Within DD-PBE0 on HSE06 geometries, La on Hf's site next to N on O's site in monoclinic HfO2 (space group P21/c) (charge -1, spin 1/2, on the O site with 4 Hf at a mean 2.20 Å, about C1 symmetry, nucleus: O with 2 Hf at 1.97 to 2.05 Å and 1 La at 2.23 Å, 4.45 Å from the atom with the most spin) (remark: this charge is never the stable one) is found to have an a_iso(¹⁷O) of -8.24 MHz, an anisotropic ¹⁷O hyperfine coupling constant b (A∥ = a + 2b) of -3.06 MHz, a ¹⁷O quadrupole coupling constant of 1.51 MHz and a net spin within the atom's Voronoi cell of 0.017 electrons.

Within r²SCAN on HSE06 geometries, manganese at the aluminum position (Mn_Al) in alpha-Al2O3 (charge 0, spin 2, about C1 symmetry, nucleus: O with 3 Al at 1.83 to 1.94 Å and 1 Mn at 1.96 Å, 1.96 Å from the atom with the most spin) (remark: in a test radical the isotropic part was over 25% off the all-electron value) is found to have an a_iso(¹⁷O) of -11.1 MHz and an anisotropic ¹⁷O hyperfine coupling constant b (A∥ = a + 2b) of -1.15 MHz.